* BaThO3 (barium thorate) (No. 62), (100) facet: r2SCAN E_surf 0.98 J/m^2